Calculated properties

1. CdO (space group P63/mmc), (10-10) surface, 10.0 Å film: DFT (LDA) calculated E_gap 0.24 eV [experimental value: bulk CdO (Fm-3m): optical gap = 2.5 eV]